[PBE0-D3(BJ)/SMD//B3LYP-D4 with no outer waters and a literature proton hydration energy] formation of [Mg(C₂H₄O₇P₂)(H₂O)₄]²⁻(aq) and H⁺(aq) from [Mg(C₂H₅O₇P₂)(H₂O)₄]⁻(aq), ligand, in any protonation state: 1-hydroxyethane-1,1-diphosphonate (remark: the same calculation in ωB97M-V/SMD missed its lab check; the method's mean absolute error on like measurements is 4.1 log units): pKa at 25 °C = 12.2
[PBEsol on r²SCAN geometries] orthorhombic ZrSi₂ (#63), Ni dopant on a Zr site (Ni_Zr) (remark: not checked against measurements): solution energy (against bulk Ni and bulk Zr) = 2.88 eV
[HSE] anosovite-type Ta₃N₅, B dopant on a N site (B_N), on the 4c site with 4 Ta neighbours at a mean 2.14 Å: transition level above valence band (+4/+2) = 1.96 eV, transition level below conduction band (+4/+2) = 0.31 eV
[r²SCAN] hexagonal TaSi₂ (#180), La diffusion via vacancies, on Si's site, paired with a vacancy of Si: Bader charge of La (at the transition state) = 0.65 e, magnetic moment of La (at the transition state) = 0 μB, relaxation volume (at the transition state) = 18.1 Å³, shortest La-Si distance (at the transition state) = 2.76 Å, shortest La-Ta distance (at the transition state) = 2.76 Å
[r²SCAN+rVV10] heterobilayer of HfSSe over HfS₂, stacked AbC BaC, with atomic planes S, Hf, Se from the bottom up in the upper layer, sites lettered from the bottom, anions in capitals, strained to a common lattice (remark: not checked against measurements): energy relative to AbC AcB stacking = -1.01 meV per unit cell, interlayer spacing between the facing atomic planes = 3.091 Å, electrostatic potential step (vacuum above minus below) = -57.5 mV, interlayer shear mode of rigid layers = 12.9 cm-1, interlayer breathing mode of rigid layers = 29.5 cm-1, electron transfer from the lower layer to the upper = 0.44 ×10¹² cm⁻²
[transition-state theory with Eckart tunneling on ωB97M-V//ωB97X-D3(BJ)] gas-phase ligand exchange Cu(hfac)(vtms) + BH3 → CuH(vtms) + BH2OC(CF3)(CHC(CF3)(O)), hfac: hexafluoroacetylacetonate, vtms: vinyltrimethylsilane, SiC5H12 (remark: not checked against measurements; overstated, as the saddle lies below the reactants): log10 of the reaction probability per collision (100 °C, high-pressure limit) = -1.4, log10 of the reaction probability per collision (200 °C, high-pressure limit) = -0.7, log10 of the reaction probability per collision (300 °C, high-pressure limit) = -0.9, log10 of the reaction probability per collision (400 °C, high-pressure limit) = -1.4
[HSE] model 2 of an amorphous SiO₂ film on amorphous InGaZnO₄, Si atom (bonded to 1 H at 1.53 Å and 3 O at 1.58 to 1.60 Å; bonded to the added H; 3.4 Å into the amorphous SiO2 from the interface) at an O vacancy with added 2 H (charge +2; 1.1 Å into the amorphous SiO2 from the interface) in a stack (remark: one small model of the interface): intrinsic-atomic-orbital (IAO) charge of Si (ground state) = 1.68 e
[DFT-LDA] HfO₂:Sc (Pca2₁, 12.5% cation-site substitution, 3.12% of O sites vacant for charge balance), (001) film at 0% biaxial strain, one quasi-random Hf28Sc4O62 cell, uniform polarization reversal with oxygen crossing the cation planes, through Pbcm (remark: not checked against measurements): switching barrier = 156.3 meV per formula unit, energy of the reversed state relative to the start, with the dopants left in place = 6.7 meV per formula unit, spontaneous polarization (half the charge switched along c) = 70.1 μC/cm²
[PBE0-D3(BJ)//ωB97X-D3(BJ)] reactant adduct of the vapor-phase abstraction step AlH(CH₃)₂ + O → AlH(CH₂)(CH₃) + OH, triplet (remark: not checked against measurements): enthalpy at 298 K relative to the separated reactants = -163.4 kJ/mol
[HSE06 ΔSCF on r²SCAN+rVV10 geometries] α-cristobalite SiO₂ (101) with silanol number αOH = 4.9 nm⁻² (single silanols), Al atom (bonded to 2 C and Cl, and to O of the surface) of intact adsorbed AlEt2Cl, coverage 0.61 per nm² (remark: its lab check passed, but had no case like this; its calibration, in a metal, may not carry over): core-level Al 2p3/2 binding energy (from the vacuum level of the adsorbate-free surface, calibrated to one measured line) = 78.94 eV
[GGA-PBEsol] polar orthorhombic (Pca21) Hf0.5Zr0.5O2 with La on 6.25% of the cation sites, compensating vacancies on 1.56% of the O sites and uncompensated vacancies on 3.12% of the O sites, stress-free, one quasi-random Hf15Zr15La2O61 cell, uniform polarization reversal with oxygen crossing the cation planes, through Pbcm (remark: the same calculation in r2SCAN+rVV10 missed its lab check; real films switch at far lower fields): intrinsic coercive field from the path's steepest slope (forward) = 16.8 MV/cm, intrinsic coercive field from the path's steepest slope (backward) = 15.4 MV/cm
[HSE06 on r²SCAN geometries] a-In-Zn-O (cation ratio In:Zn = 5:1), O atom (bonded to 4 In at 2.15 to 2.29 Å), defect-free, quenched sample 4 (remark: such values missed their lab check; a learned potential made the glass): quadrupole coupling C_Q of ¹⁷O = 0.97 MHz
[RPBE//rev-vdW-DF2] bond-breaking step CH₃NH* → CH₃* + NH* on the Al/Cu-terminated (101) slab of θ-CuAl₂ (remark: not checked against measurements): reaction energy (each species adsorbed separately) = -0.33 eV
[PBEsol on HSE06 geometries] monoclinic Ga₂O₃, S dopant on an O site (S_O), charge +1, spin 1/2, on the O site with 3 Ga at a mean 1.91 Å, about C1 symmetry, nucleus: Ga with 4 O at 1.82 to 1.87 Å, 2.98 Å from the atom with the most spin (remark: this charge is never the stable one; the isotropic part lacks core polarization): isotropic ⁶⁹Ga hyperfine coupling a = -30.5 MHz, axial ⁶⁹Ga hyperfine coupling b (A∥ = a + 2b) = -0.64 MHz
[r²SCAN+rVV10//rev-vdW-DF2] the reaction Ti(N(CH3)2)4(g) + 1/2 Si2H6(g) → TiSi(s) + 4 CH3NCH2(g) + 7/2 H2(g) (remark: this method missed its lab check, putting depositions too far uphill): electronic reaction energy = 5.39 eV, reaction free energy with each gas at 1 bar (200 °C) = 0.86 eV, reaction free energy with each gas at 1 bar (300 °C) = 0.07 eV, reaction free energy with each gas at 1 bar (400 °C) = -0.73 eV
[r²SCAN+rVV10] free-standing (101)-oriented anatase TiO₂ film (I41/amd, 6 cation layers thick), 2×1 cell, bare, doped with 1 Zn for Ti and 1 O vacancy per 39 Å² cell, dopants in the middle layers (remark: not checked against measurements): mean change on doping in the bond vectors of cation layer 1 (counted from the surface, mean of both faces) = 0.01 Å, mean change on doping in the bond vectors of cation layer 2 (counted from the surface, mean of both faces) = 0.05 Å, mean change on doping in the bond vectors of cation layer 3 (counted from the surface, mean of both faces) = 0.28 Å
[G0W0@ωB97X-D3(BJ)//ωB97X-D3(BJ)] gaseous NbCl4, name: niobium tetrachloride (remark: not checked against measurements): binding energy of occupied level 1 (counted from the highest, with levels of like energy grouped) = 8.2 eV, binding energy of occupied level 2 (counted from the highest, with levels of like energy grouped) = 12.1 eV, binding energy of occupied level 3 (counted from the highest, with levels of like energy grouped) = 12.8 eV, binding energy of occupied level 4 (counted from the highest, with levels of like energy grouped) = 13.0 eV, binding energy of occupied level 5 (counted from the highest, with levels of like energy grouped) = 13.5 eV, binding energy of occupied level 6 (counted from the highest, with levels of like energy grouped) = 13.7 eV
[PBEsol on r²SCAN geometries] cubic PtAl₂ (#225), Na diffusion via vacancies, on Al's site, paired with a vacancy of Al (remark: the same calculation in r2SCAN missed its lab check): activation energy of diffusion at a fixed vacancy concentration = 0.60 eV
[r²SCAN+rVV10] uncovered In₀.₅Ga₀.₅As (110) crystal face, etch step *GaBr + HBr(g) → *GaBr-Br + H (on 1 As), where Br is shared with Ga (HBr splitting its H-Br bond; once the site has reacted with 1 HBr), 1.46 nm² cell (remark: the alloy is an ordered stand-in; the molecule first splits at other atoms; the saddle covers only a later part of the step; so low a frequency is only rough): lower bound on the transition state's imaginary frequency = 80 cm-1
[binary-encounter-Bethe (BEB) theory on G0W0 levels//ωB97X-D3(BJ)] gaseous As(OH)(OiPr)2, name: hydroxydiisopropoxyarsine (remark: not checked against measurements): electron energy at the peak of the ionization cross section = 78 eV
[r²SCAN] rhombohedral LaAlO₃ (#167), Ca-vacancy pair (Ca_La–V_O), charge +1 (remark: such values missed their lab check): initial-state O 1s binding-energy shift from the perfect crystal (one atom 4.0 Å from the defect's centre) = 0.04 eV, initial-state O 1s binding-energy shift from the perfect crystal (mean over 2 atoms 4.2 Å from the defect's centre) = 0.41 eV
[r²SCAN] VN (P-6m2), Zn migration by the vacancy mechanism, on V's site, paired with a vacancy of V (remark: not checked against measurements; a structure wasn't relaxed in its final electronic state): solute-vacancy binding energy (positive if they attract) = 0.54 eV
[harmonic transition-state theory on RPBE//rev-vdW-DF2] elementary reaction cyclo[CH(SiI₃)CHCHCHCH]_ads → cyclo[CH(SiI₂)CHCHCHCH]_ads + I_ads over Si/Ti-terminated C54-type TiSi₂(131) (axis setting a < b < c) (remark: close to its periodic image, so may depend on the cell's size; it probably has a faster way to split): log10 of the forward rate constant in s⁻¹ (200 °C) = 10.3, log10 of the forward rate constant in s⁻¹ (300 °C) = 10.6, log10 of the forward rate constant in s⁻¹ (400 °C) = 10.8, log10 of the backward rate constant in s⁻¹ (300 °C, per site at unit coverages) = -4.8, log10 of the reaction probability per collision from the gas (300 °C) = -4.6
[DD-PBE0 on HSE06 geometries] 4H-SiC, Al-Cl pair (Al_Si–Cl_C), 4H polytype, charge +1, spin 1/2, on the hexagonal site of C and the hexagonal site of Si, about Cs symmetry, nucleus: Cl with 3 Si at 2.24 to 2.48 Å and 1 Al at 2.30 Å, part of the defect, 2.48 Å from the atom with the most spin: quadrupole coupling eQVzz/h of ³⁵Cl = 12.2 MHz, net spin on the atom (in its Voronoi cell) = 0.021 electrons
[BEEF-vdW + harmonic transition-state theory on rescaled rev-vdW-DF2 geometries and vibrations] O penetration into Ti₅Si₃(0001) (Si/Ti termination), the most weakly bound atom of an adsorbed layer of 10.4 O atoms/nm² (5 per cell), with the others left on the surface, from its most stable site on the surface to that up to 2.15 Å deep (remark: not checked against measurements; metastable, as a structure with one of the layer's atoms under the surface lies lower; the saddle leads to a state with another adatom moved): log10 of the rate constant in s⁻¹ (200 °C) = 5.6, log10 of the rate constant in s⁻¹ (300 °C) = 6.9, log10 of the rate constant in s⁻¹ (400 °C) = 7.8
[ωB97X-D3(BJ)] gaseous As(NEtMe)2(OH)⁻, doublet, anion of: bis(ethylmethylamino)(hydroxy)arsine (remark: the ion is at best metastable): zero-point energy = 6.324 eV
[HSE06 ΔSCF] Si₃N₄ on (111)-oriented Si, N atom (bonded to 1 H at 1.04 Å and 3 Si at 1.79 to 1.90 Å; 5.2 Å from the defect's centre; 1.6 Å into the amorphous Si3N4 from the interface) at an N vacancy (charge +1; 1.2 Å into the amorphous Si3N4 from the interface) in a stack (remark: atoms' shifts narrowly missed their lab check; one small model of the interface; atoms move off their sites): core-level N 1s binding-energy shift (relative to the mean line inside the amorphous Si3N4 without the defect) = 2.18 eV
[HSE06 on r²SCAN geometries] low-density a-InGaZnO₄ model with ρ = 4.75 g·cm⁻³, O atom (neighbours Ga at 1.86 Å (which has 4 O), Zn at 2.06 Å (3 O), Zn at 2.09 Å (4 O), In at 2.20 Å (4 O); 6.91 Å from the defect) at an O vacancy (charge +1; the missing O was bonded to 1 In, 1 Ga and 2 Zn; nearest metals Ga at 2.0 Å, In at 2.1 Å, Zn at 2.7 Å, Zn at 2.8 Å and In at 3.3 Å) (remark: a learned potential made the glass; this form is never the stable one in HSE06): net s spin on the atom (in its PAW sphere) = 0.009 electrons, net p spin on the atom (in its PAW sphere) = 0.048 electrons
[HISS] a-ZrO₂/a-SiO₂ interface with a nearby oxygen vacancy, 2.0 Å into the amorphous ZrO2 from interface 2, at a site bonded to 3 Zr (remark: one site in one model; a metastable level in HSE06; the glass itself may hold the carrier; not converged with the cell's size; a lower structure may be missing; the same calculation in HSE06 missed its lab check): transition level above valence band of amorphous ZrO2 (+2/+1) = 5.63 eV
[rev-vdW-DF2] reaction (EtCp)* → cyclo[C(CHCH3)CHCHCHCH]* + H* on Al-terminated NiAl(100) (remark: not checked against measurements): reaction energy (each species adsorbed separately) = -0.29 eV
[RPBE] hexagonal ZnO (#186), wurtzite structure, in biaxial tension in (10-10), equal strains in the plane, free along its normal (remark: not checked against measurements; in r2SCAN an instability sets in before the peak): ideal biaxial strength (first peak of the true stress) = 16.2 GPa, engineering biaxial strain at the peak stress = 12 %
[PBEsol ΔSCF on r²SCAN+rVV10 geometries] fluorinated anatase TiO₂(101) slab with F densities of 5.2 nm⁻² (terminal) and 5.2 nm⁻² (bridging), C atom (bonded to 3 H and C; C-C 1.48 Å) of intact adsorbed acetylacetone (enol), coverage 0.86 per nm² (remark: its lab check passed, but had no case like this; a bond of the surface opens): core-level C 1s binding energy (from the vacuum level of the adsorbate-free surface, calibrated to one measured line) = 291.99 eV